Computed values

Rh2NiZn4 (space group I4/mmm) | SevenNet-0 (machine-learned potential) | bulk modulus 132 GPa
L10 MnAl, +1% uniaxial strain along [100], other dimensions held | r2SCAN+rVV10 | electronic density of states near the Fermi level (within about 0.2 eV) 0.516 states/eV per atom | mean carrier speed at the Fermi energy 5.315 10⁵ m/s | spin polarization ratio near the Fermi energy -45.44 % | highest spin moment of any atom 2.877 Bohr magnetons | strain energy 1.209 meV/atom | uniaxial normal stress (compression negative) 2.795 GPa; vs measured: unstrained MnAl (τ, P4/mmm): ordered moment 1.94 μB (for Mn)
CdAu2Ag6Zn3 (space group C2/m) | PET-OMat-S (machine-learned potential) | VRH shear modulus G 21.13 GPa | aggregate Young's modulus Y (VRH) 58.76 GPa | maximum zone-centre phonon frequency ω_max of the modelled cell 166.8 cm-1 | E_mix (ref. AuAg2Zn and CdAg2Zn, both P4/mmm) 1.849 meV/atom | Voigt-Reuss-Hill Poisson ratio ν_VRH 0.390 | polycrystalline longitudinal sound velocity 3.304 km/s
In4AsPBi2 (space group I-4) | PET-MAD-S 1.6+D3(BJ) (machine-learned potential) | bulk modulus 49 GPa